Calculated properties

HSE06 run on Be₁₁YbSe₁₂ (space group P3̄1m) finished: net magnetic moment μ = 0.0 μ_B/atom
PBEsol run on AuNb₂TaC₂S (space group R3m) finished: net magnetic moment μ = 0.0 μ_B/atom
r2SCAN+U run on Ca₄Ni₄CrO₂₈P₇ (space group P1) (remark: the magnetic order is undecided) finished: net magnetic moment μ = 0.1 μ_B/atom
r2SCAN+rVV10 run on Bi₆Pb₃Ca₃Te₁₆ (space group R3̄m) finished: net magnetic moment μ = 0.0 μ_B/atom
r2SCAN run on Zn₃MgS₄ (space group P4̄3m) finished: net magnetic moment μ = 0.0 μ_B/atom
r2SCAN run on Ta5Sb4 (space group I4/m) finished: net magnetic moment μ = 0.0 μ_B/atom
r2SCAN run on Sr2CaSbBO3 (space group P63/mmc) finished: net magnetic moment μ = 0.0 μ_B/atom
r2SCAN+rVV10 run on CsSi₃P₂ (space group C2/m) finished: net magnetic moment μ = 0.0 μ_B/atom
LDA run on SnPdSc (space group F4̄3m) finished: net magnetic moment μ = 0.0 μ_B/atom
r2SCAN+rVV10 run on Ag₁₅Pd (space group P6̄m2) finished: net magnetic moment μ = 0.0 μ_B/atom
HSE06 run on ZnCuAgSiS₄ (space group Pc) finished: net magnetic moment μ = 0.0 μ_B/atom
r2SCAN+rVV10 run on SnBi₃K₃S₈ (space group R3̄m) finished: net magnetic moment μ = 0.0 μ_B/atom
r2SCAN run on Ca2IrTaO6 (space group P21/c) finished: net magnetic moment μ = 0.0 μ_B/atom
r2SCAN+rVV10 run on Ir₄BaSb₁₂ (space group Im3̄) finished: net magnetic moment μ = 0.0 μ_B/atom
PBE0 run on CeCa₁₆Si₇O₃₂ (space group Pm) finished: net magnetic moment μ = 0.0 μ_B/atom
r2SCAN run on Zr3Re10N20 (space group Pnnm) finished: net magnetic moment μ = 0.0 μ_B/atom